Calculated properties

According to r2SCAN+rVV10, the (001) surface of TiSb2 (C2/m) has a surface energy of 0.4 J m-2.
According to DFT (r2SCAN), the LuAg3Sc2S6(2-1-11) surface (P31m, #157) has a surface energy of 0.4 J m-2.
According to r2SCAN+rVV10, the PbHf3Si4O16(332) surface (P-4m2, #115) has a surface energy of 2.3 J m-2.
According to DFT (r2SCAN), the Ho2Ni2Cu(001) surface (Immm, #71) (non-spin-polarized) has a surface energy of 1.4 J m-2.